Simulation summary

With HSE, we obtain for a neutral Sr vacancy in SrTeO4 in I41/a (24-atom cell) a calculated gap between filled and empty levels of 0.000 eV, a net spin moment of the cell of 2 μB and a largest spin moment on one atom of 0.444 μB.

Calculations on substitutional vanadium on the Nb site in monoclinic NbAs2 in No. 12 (1 out of 16) with GGA-PBEsol yield a calculated gap between filled and empty levels of 0.000 eV.

With r²SCAN, we obtain for the point defect Sb(Al) in cubic Mn2CoAl in No. 216 (doped with 25% antimony) a calculated gap between filled and empty levels of 0.000 eV.

With HSE, we obtain for Cd substituting for Al (6-fold site) in Bi2Al4O9 in Pbam (1 in 8) a calculated gap between filled and empty levels of 0.000 eV.

With RS-DDH, we obtain for Si substituting for Se (6-fold site) in Sb2Se2Te in R3m (1 in 14) a calculated gap between filled and empty levels of 0.000 eV.

Calculations on the point defect Nb(Zn) in chalcopyrite ZnGeP2 in No. 122 (1 out of 8) with HSE yield a calculated gap between filled and empty levels of 0.000 eV and a largest spin moment on one atom of 0.812 μB.

With PBE0, we obtain for Br substituting for O in Sr4IrO6 in R-3c (1 in 24) a calculated gap between filled and empty levels of 2.209 eV, a net spin moment of the cell of 3 μB and a largest spin moment on one atom of 0.584 μB.

Calculations on the point defect Fe(W) in sanmartinite (ZnWO4) (1 out of 4) with GGA-PBEsol yield a calculated gap between filled and empty levels of 0.000 eV.

With GGA-PBEsol, we obtain for the point defect Zn(In) (site 2 of 4) in monoclinic In4AlP2As3 in No. 8 (1 out of 12) a calculated gap between filled and empty levels of 0.000 eV.

With HSE, we obtain for the point defect V(Sc)[0] (site 1 of 2) in cubic YSc7N8 in No. 225 (32 atoms per supercell) a calculated gap between filled and empty levels of 0.000 eV.

Calculations on the point defect Cu(Hg) in monoclinic Ag2HgSiSe2Te2 in No. 5 (1 out of 4) with GGA-PBEsol yield a calculated gap between filled and empty levels of 0.000 eV.

Calculations on the point defect Ir(Te) (6-fold site) in β-As2Te3 (1 out of 21) with rMS-RPBEl yield a calculated gap between filled and empty levels of 0.000 eV.

With LDA, we obtain for a neutral S vacancy (site 4 of 4) in ScBiS2 in P1 (32-atom cell) a calculated gap between filled and empty levels of 0.000 eV.

With GGA-PBEsol, we obtain for Br substituting for Te (site 2 of 3) in Pb2SeTe in Pm (1 in 6) a calculated gap between filled and empty levels of 0.000 eV.

Calculations on hexagonal InGaSTe in No. 187 with HSE06+D3(BJ) yield a calculated gap between filled and empty levels of 0.135 eV.

Calculations on the point defect Cd(In) (site 7 of 8) in monoclinic In8P4As3Sb in No. 8 (1 out of 16) with GGA-PBEsol yield a calculated gap between filled and empty levels of 0.000 eV.

With HSE, we obtain for the point defect V(Zn)[0] (site 5 of 5) in trigonal CdZn5Te6 in No. 156 (36 atoms per supercell) a calculated gap between filled and empty levels of 0.000 eV.

Calculations on a sheet of CuF3 with HSE (remark: doubtful: two programs disagree under PBEsol) yield a calculated gap between filled and empty levels of 3.782 eV.

Calculations on monoclinic LiTiP2O7 in No. 4 with CAM-B3LYP yield a calculated gap between filled and empty levels of 6.840 eV and a largest spin moment on one atom of 0.775 μB.

With PBEsol+SOC, we obtain for B2 ScCo (remark: doubtful: the moment doesn't fit the electron count, so bands are partly filled on this k-mesh) a calculated gap between filled and empty levels of 0.000 eV.

With GGA-PBEsol, we obtain for tetragonal La2Zn2AsSbO2 in No. 99 a calculated gap between filled and empty levels of 0.091 eV.

Calculations on the point defect V(N)[0] (site 2 of 5) in monoclinic Ga7AlN5P3 in No. 6 (32 atoms per supercell) with HSE yield a calculated gap between filled and empty levels of 0.000 eV.

With HSE, we obtain for a neutral Sn vacancy in Zr2SnSiTe2 in P-4m2 (24-atom cell) a calculated gap between filled and empty levels of 0.000 eV.

Calculations on Pb substituting for In (site 2 of 3) in In3Ga4AlN8 in R3m (1 in 9) with HSE yield a calculated gap between filled and empty levels of 0.000 eV.

Calculations on the point defect N(S) (site 2 of 3) in monoclinic W2S3Se in No. 11 (doped with 16.7% nitrogen) with LDA yield a calculated gap between filled and empty levels of 0.000 eV.

With WC, we obtain for a neutral H interstitial in MgCd3O4 in Cmmm (32-atom cell) a calculated gap between filled and empty levels of 0.000 eV.

With HSE, we obtain for the point defect Pb(Al) in tetragonal Al2AsSb in No. 122 (1 out of 20) (remark: doubtful: a missing or small moment may come from starting with too little spin, or none) a calculated gap between filled and empty levels of 0.000 eV.

Calculations on the point defect Vac(V)[0] (site 1 of 2) in triclinic Na2SVO4F3 in No. 2 (44 atoms per supercell) with GGA-PBEsol yield a calculated gap between filled and empty levels of 0.000 eV.

Calculations on trigonal Sn3Ge11Si2 in No. 156 with HSE yield a calculated gap between filled and empty levels of 0.040 eV.

Calculations on Mg2Zn5FeSe4Te4 in Cm (close pair) with GGA-PBEsol yield a calculated gap between filled and empty levels of 0.000 eV.

Calculations on the point defect V(Ge)[0] (site 2 of 2) in monoclinic ZrTiGe2O8 in No. 3 (24 atoms per supercell) with DD-r2SCANH yield a calculated gap between filled and empty levels of 0.000 eV, a net spin moment of the cell of 4 μB and a largest spin moment on one atom of 0.713 μB.

Calculations on Al substituting for B (site 3 of 5) in B5N3As2 in Cm (6.67% Al) with r²SCAN yield a calculated gap between filled and empty levels of 0.000 eV.